When Cl on Se's site next to Cl on Se's site in zinc-blende ZnSe in F-43m is calculated with r²SCAN (remark: the host may rearrange around Cl_Se–Cl_Se(0)), the transition level ε(2+/0) measured from the VBM is 1.61 eV. We ran HSE on the Sn–F complex ($\mathrm{Sn_{In}}$–$\mathrm{F_{i}}$) in bixbyite indium(III) oxide in Ia$\bar{3}$ (remark: Sn_In–F_i(+1) is lower with its parts further apart) and found that its transition level ε(1+/0) measured from the VBM is 0.41 eV and its transition level ε(1+/0) measured down from the CBM is 2.19 eV. When F on O's site in α-ZnP2O6 in C2/c (site 8f at 0.15 0.26 0.19) is calculated with HSE, the transition level ε(1+/1-) measured from the VBM is 4.93 eV and the transition level ε(1+/1-) measured down from the CBM is 2.15 eV. When interstitial Se in SnSiSe3 in P21/c is calculated with HSE, the transition level ε(2+/1+) measured from the VBM is 0.41 eV, the transition level ε(2+/1+) measured down from the CBM is 1.80 eV, the transition level ε(1+/0) measured from the VBM is 0.48 eV, the transition level ε(1+/0) measured down from the CBM is 1.73 eV, the transition level ε(0/2-) measured from the VBM is 1.03 eV and the transition level ε(0/2-) measured down from the CBM is 1.18 eV. When a Tb atom occupying a Zr lattice site ($\mathrm{Tb_{Zr}}$) in zirconium disulfide in P6$_{3}$mc is calculated with HSE (remark: further charges may be stable; 4f levels left out), the transition level ε(1+/1-) measured from the VBM is 0.06 eV and the transition level ε(1+/1-) measured down from the CBM is 1.72 eV. When a Si interstitial ($\mathrm{Si_{i}}$) in HP2-silicon disulfide is calculated with HSE, the transition level ε(1-/2-) measured from the VBM is 3.22 eV and the transition level ε(1-/2-) measured down from the CBM is 0.64 eV. When an O antisite on the Cl site ($\mathrm{O_{Cl}}$) in tetragonal bismuth chloride oxide in P4/nmm is calculated with r2SCAN+rVV10 with HSE06 band edges, the transition level ε(3+/2+) measured from the VBM is 0.21 eV, the transition level ε(3+/2+) measured down from the CBM is 3.37 eV, the transition level ε(2+/1+) measured from the VBM is 0.66 eV, the transition level ε(2+/1+) measured down from the CBM is 2.92 eV, the transition level ε(1+/0) measured from the VBM is 0.79 eV and the transition level ε(1+/0) measured down from the CBM is 2.79 eV. When Li at an interstitial site ($\mathrm{Li_{i}}$) in yttrium(III) telluride in R$\bar{3}$m is calculated with r2SCAN+rVV10 with HSE06 band edges, the transition level ε(1+/0) measured from the VBM is 1.48 eV and the transition level ε(1+/0) measured down from the CBM is 0.04 eV. We ran r²SCAN on the O–vacancy complex ($\mathrm{O_{N}}$–$\mathrm{V_{N}}$) in beta-silicon nitride in P6$_{3}$/m (remark: O_N–v_N(-2) has rearranged away from the named sites) and found that its transition level ε(1-/2-) measured from the VBM is 3.63 eV. We ran DD-RSH-CAM on N on Se's site in Cu3Ga3SiSe8 in P-4 (site 4h at 0.25 0.25 0.39) (remark: further charges may be stable) and found that its transition level ε(0/1-) measured from the VBM is 1.25 eV and its transition level ε(0/1-) measured down from the CBM is 1.28 eV. We ran r2SCAN with HSE06 band edges on O on N's site in K-phase YSiO2N in C2/c (site 8f at 0.1 0.34 0.12) (remark: By its imaginary polar vibration the perfect crystal would distort at 0 K, and these numbers are for the undistorted form) and found that its transition level ε(1+/1-) measured from the VBM is 4.62 eV and its transition level ε(1+/1-) measured down from the CBM is 1.15 eV. When a Sn atom occupying a Sb lattice site ($\mathrm{Sn_{Sb}}$) in WSb$_{2}$O$_{6}$ in P$\bar{1}$ (site 2i at 0.38 0.92 0.33) is calculated with HSE (remark: further charges may be stable), the transition level ε(1+/1-) measured from the VBM is 1.24 eV and the transition level ε(1+/1-) measured down from the CBM is 1.21 eV. We ran r2SCAN with HSE06 band edges on interstitial O in Ruddlesden-Popper Ba2SnO4 in I4/mmm (remark: further charges may be stable) and found that its transition level ε(1+/0) measured from the VBM is 0.94 eV, its transition level ε(1+/0) measured down from the CBM is 3.44 eV, its transition level ε(0/2-) measured from the VBM is 2.75 eV and its transition level ε(0/2-) measured down from the CBM is 1.63 eV. We ran PBE0 on the Hf–W complex ($\mathrm{Hf_{In}}$–$\mathrm{W_{In}}$) in IGZO in P2/m (an ordered alloy) and found that its transition level ε(3+/2+) measured from the VBM is 2.76 eV. We ran r2SCAN with HSE06 band edges on an O interstitial ($\mathrm{O_{i}}$) in Al$_{4}$SiO$_{8}$ in C2/m and found that its transition level ε(1+/0) measured from the VBM is 1.14 eV, its transition level ε(1+/0) measured down from the CBM is 5.50 eV, its transition level ε(0/2-) measured from the VBM is 2.45 eV and its transition level ε(0/2-) measured down from the CBM is 4.18 eV. We ran r2SCAN+rVV10 with HSE06 band edges on a Si atom occupying a Ga lattice site ($\mathrm{Si_{Ga}}$) in Ga$_{2}$InAs$_{3}$ in Cc (site 4a at 0.0 0.42 -0.0) and found that its transition level ε(1+/0) measured from the VBM is 1.00 eV and its transition level ε(1+/0) measured down from the CBM is 0.00 eV.